DFT results

- pyrite-type PbO2 (Pa-3), Zn substituting for Pb, 12.5% Zn: LDA net magnetic moment of the simulation cell (spin only) 2.074 μB, highest spin magnetic moment among all atomic sites 0.253 μB
- Sc<sub>4</sub>C<sub>2</sub>F<sub>3</sub>, P atom occupying a C lattice site in a sheet, 1 of 8 replaced: LDA DOS near E<sub>F</sub> (about ±0.4 eV) 0.312 states/eV per atom
- V5Se2S2 (C2/m), (001) surface, 12.9 Å film: HSE06 (remark: doubtful: it includes the strain energy of another functional's geometry) surface energy γ 0.63 J m⁻²
- BiNiF6 (R-3), Ge substituting for Bi, 1 in 4: HSE12s (remark: doubtful: it relaxed to a cell whose proportions differ from the given one's by over 8%) DOS near E<sub>F</sub> (about ±0.4 eV) 0.017 states/eV per atom, net magnetic moment of the simulation cell (spin only) 5 μB, highest spin magnetic moment among all atomic sites 1.802 μB
- WInO<sub>4</sub>F (C2/m), P atom occupying an O lattice site (site 1 of 3), 1 of 16 replaced: PBEsol+SOC net magnetic moment of the simulation cell (spin only) 0.999 μB, highest spin magnetic moment among all atomic sites 0.332 μB, largest absolute orbital contribution to an atom's magnetic moment 0.003 μB
- BiSnPd<sub>2</sub>In (C2/m): r²SCAN+SOC calculated VBM–CBM gap 0.00 eV
- pyrochlore Ir<sub>2</sub>La<sub>2</sub>O<sub>7</sub>, F atom occupying an O lattice site (next to 4 La), 1 of 28 replaced: SevenNet-l3i5 (machine-learned potential) ΔE<sub>sub</sub> -0.66 eV
- MoTa<sub>3</sub> (P-1): r2SCAN a-axis length 3.259 angstrom, b-axis length 4.590 angstrom, cell length c 9.700 angstrom
- Hf<sub>3</sub>ScC<sub>2</sub>S<sub>2</sub> (P3m1), (11-20) surface, 5.0 Å thick: PBEsol calculated VBM–CBM gap 0.00 eV
- Al<sub>6</sub>NiRh<sub>5</sub> (Immm): PET-OMat-S (machine-learned potential) VRH shear modulus G 58.93 GPa, aggregate Young's modulus Y (VRH) 159.6 GPa, polycrystalline Poisson's ratio ν (Hill average) 0.354, longitudinal wave velocity of the polycrystalline aggregate 5.839 km/s, shear sound speed (polycrystalline) 2.777 km/s, θ<sub>D</sub> from the mean sound velocity 392.4 K
- VTi<sub>3</sub>C<sub>2</sub>N<sub>2</sub> (Cm), neutral vacant N site (next to 5 Ti and 1 V), 32-atom cell, chemical potentials of the pure elements: r2SCAN ΔE<sub>f</sub> 2.53 eV
- Zn<sub>2</sub>Y<sub>3</sub>Si<sub>4</sub> (C2/m): PET-OMat-S (machine-learned potential) formation energy -0.67 eV atom⁻¹